{"compound": "SrSbF5", "space_group": "Pbcm, #57", "method": "the Bethe-Salpeter equation (on r2SCAN's bands)", "BSE-calculated electron–hole binding energy of the lowest-lying spin-singlet exciton [eV]": 1.452, "exciton singlet–triplet splitting [meV]": 1464.2, "lowest bright exciton oscillator strength for optimally polarised light [per nm³]": 6.0, "total oscillator strength of the lowest bright exciton [per nm³]": 1.99, "offset above S1 of the lowest singlet exciton that is not optically dark [meV]": 0.000, "first bright exciton energy above S1 [meV]": 0.000}
{"compound": "AgCdVO4", "space_group": "Pnma", "method": "the Bethe-Salpeter equation (on r2SCAN's bands)", "BSE-calculated electron–hole binding energy of the lowest-lying spin-singlet exciton [eV]": 0.553, "exciton singlet–triplet splitting [meV]": 152.3, "lowest bright exciton oscillator strength for optimally polarised light [per nm³]": 2.2, "total oscillator strength of the lowest bright exciton [per nm³]": 0.74, "offset above S1 of the lowest singlet exciton that is not optically dark [meV]": 0.000, "first bright exciton energy above S1 [meV]": 13}
{"compound": "GaAl3N4", "space_group": "Pm", "method": "the Bethe-Salpeter equation (on r2SCAN's bands)", "BSE-calculated electron–hole binding energy of the lowest-lying spin-singlet exciton [eV]": 0.177, "first bright exciton energy above S1 [meV]": 0.000, "offset above S1 of the lowest singlet exciton that is not optically dark [meV]": 0.000, "total oscillator strength of the lowest bright exciton [per nm³]": 0.47, "lowest bright exciton oscillator strength for optimally polarised light [per nm³]": 1.4}
{"compound": "LiSrB3S6", "space_group": "Cc", "method": "the Bethe-Salpeter equation (on r2SCAN's bands)", "BSE-calculated electron–hole binding energy of the lowest-lying spin-singlet exciton [eV]": 1.079, "first bright exciton energy above S1 [meV]": 322, "offset above S1 of the lowest singlet exciton that is not optically dark [meV]": 0.000, "total oscillator strength of the lowest bright exciton [per nm³]": 0.73, "lowest bright exciton oscillator strength for optimally polarised light [per nm³]": 2.2, "exciton singlet–triplet splitting [meV]": 256.5}
{"compound": "BiTa3O9", "space_group": "P21/m", "method": "the Bethe-Salpeter equation (on r2SCAN's bands)", "BSE-calculated electron–hole binding energy of the lowest-lying spin-singlet exciton [eV]": 0.307, "exciton singlet–triplet splitting [meV]": 23.5, "offset above S1 of the lowest singlet exciton that is not optically dark [meV]": 117, "first bright exciton energy above S1 [meV]": 218}
{"compound": "sanmartinite (zinc tungsten oxide)", "method": "the Bethe-Salpeter equation (on r2SCAN's bands)", "BSE-calculated electron–hole binding energy of the lowest-lying spin-singlet exciton [eV]": 0.512, "exciton singlet–triplet splitting [meV]": 221.4, "lowest bright exciton oscillator strength for optimally polarised light [per nm³]": 1.6, "total oscillator strength of the lowest bright exciton [per nm³]": 0.54, "offset above S1 of the lowest singlet exciton that is not optically dark [meV]": 0.000, "first bright exciton energy above S1 [meV]": 0.000}
{"compound": "Li2CdI4", "space_group": "I-42m, #121", "method": "the Bethe-Salpeter equation (on r2SCAN's bands)", "BSE-calculated electron–hole binding energy of the lowest-lying spin-singlet exciton [eV]": 0.600, "exciton singlet–triplet splitting [meV]": 321.8, "lowest bright exciton oscillator strength for optimally polarised light [per nm³]": 3.2, "total oscillator strength of the lowest bright exciton [per nm³]": 2.12, "offset above S1 of the lowest singlet exciton that is not optically dark [meV]": 0.000, "first bright exciton energy above S1 [meV]": 0.000}
{"compound": "SiTeS", "space_group": "C2/m, #12", "method": "the Bethe-Salpeter equation (on r2SCAN's bands)", "BSE-calculated electron–hole binding energy of the lowest-lying spin-singlet exciton [eV]": 0.525, "exciton singlet–triplet splitting [meV]": 193.7, "lowest bright exciton oscillator strength for optimally polarised light [per nm³]": 0.4, "total oscillator strength of the lowest bright exciton [per nm³]": 0.13, "offset above S1 of the lowest singlet exciton that is not optically dark [meV]": 0.000, "first bright exciton energy above S1 [meV]": 0.000}